Simulation summary

r2SCAN+rVV10 gives AcGaO3 (Cm) a formation energy of -2.75 eV/atom.